Q: What does r2SCAN+rVV10 give for PuPS₄ [#2]?
A: The hole effective mass mh* at 22° to the [11−1] axis is 14 mₑ, the hole effective mass mh* at 2° to the [1−1−1] axis is 18 mₑ and the hole effective mass mh* at 5° to the [101] axis is 21 mₑ.